Calculated properties

At the harmonic transition-state theory on r²SCAN+rVV10//rev-vdW-DF2 level, SiFCH3* dissociation to SiCH3* + F* over Si-terminated HfSi(210) (lattice constants b < c < a) (remark: the same calculation in rev-vdW-DF2 missed its lab check on barriers) shows a log10 of the forward rate constant in s⁻¹ (200 °C) of 11.1, a log10 of the forward rate constant in s⁻¹ (300 °C) of 11.4, a log10 of the forward rate constant in s⁻¹ (400 °C) of 11.6 and a log10 of the backward rate constant in s⁻¹ (300 °C, per site at unit coverages) of 11.4.

At the ωB97M-V//ωB97X-D3(BJ) level, Nb(iPr)F4 + e⁻ → NbF4⁻ + (CH3)2CH• (gas phase) (remark: not checked against measurements) shows a thermochemical threshold energy at 0 K of 0.40 eV.